DFT results

ordered LaCu2In0.5Al1.5 [P-4m2] by DFT-r2SCAN -> plasma frequency 4.73 eV, rms Fermi velocity 5.04 ×10⁵ m/s, resistivity times mean free path 12.1 ×10⁻¹⁶ Ω m², lowest plasma frequency 4.18 eV, highest plasma frequency 4.99 eV, resistivity times mean free path along best axis 10.9 ×10⁻¹⁶ Ω m²
PdRuZrSc [F-43m] by DFT-r2SCAN -> plasma frequency 5.33 eV, rms Fermi velocity 5.28 ×10⁵ m/s, resistivity times mean free path 9.55 ×10⁻¹⁶ Ω m²